DFT results

Compound	System	Theory	Remark	Work function [eV]
HfSnSe2Te2	sheet, -3% equibiaxial in-plane strain	RPBE	doubtful	5.02
MoZrTaS6	sheet, at the lattice parameters of MoZrTaSe6	PBE	-	5.52
WMoReS6	sheet, +1.2% in-plane uniaxial strain perpendicular to the shortest lattice vector	PBEsol	-	4.25
TaWTe4	sheet, +1.5% equibiaxial in-plane strain	r2SCAN	-	4.99
NiZnPCl	sheet	PBE	doubtful	4.75
TaSnSe4	sheet	PBEsol	-	5.34
NbSnS4	sheet	BLYP	-	5.55
HfMoS4	sheet	PBE	-	6.15
MoReS2Te2	sheet	r2SCAN+rVV10	doubtful	3.77
ordered Sn0.5Si0.5S0.5Se1.5	sheet, -1.2% equibiaxial in-plane strain	PBEsol	doubtful	5.35
TiTe2	sheet	r2SCAN+SOC	-	4.95
VOCl	sheet	rSCAN	-	5.64